DFT results

crystal & case & method & remark & result \\
\hline
SiO$_{2}$ on fully strained Si$_{0.75}$Ge$_{0.25}$(001) (a$_{∥}$ = a_Si) & Si dangling bond (backed by two Si and one Ge, a centre of the Pb family) with added CH3 near the interface, 0.9 Å deep in Si$_{0.75}$Ge$_{0.25}$, measured from interface 1 & HSE06 hybrid DFT & one site in one model; the site was built around H, so may be tight; a lower structure may be missing; its depth differs with its charge; not checked against measurements & passivation reaction energy (negative if exothermic) exchanging atoms with graphite and H2 molecules (Fermi level at mid-gap of Si0.75Ge0.25) -1.82 eV; ΔE$_{pass}$ for CH$_{4}$ → 1/2 H$_{2}$ passivation (exothermic < 0), E$_{F}$ at midgap of Si$_{0.75}$Ge$_{0.25}$ -0.45 eV \\
O dangling bond (backed by one Si) with added CH3 near the interface of SiO2 on the polar faces of 4H-SiC & a-SiO$_{2}$, 3.3 Å from interface 1 with the Si-terminated (0001) face of 4H-SiC & HSE06 hybrid DFT & one site in one model; the site was built around H, so may be tight; a lower structure may be missing; not checked against measurements & passivation reaction energy (negative if exothermic) exchanging atoms with graphite and H2 molecules (Fermi level at mid-gap of 4H-SiC) -1.61 eV; passivation energy E$_{pass}$ (CH$_{4}$ in, 1/2 H$_{2}$ out, negative = exothermic) at midgap Fermi level of 4H-SiC -0.23 eV \\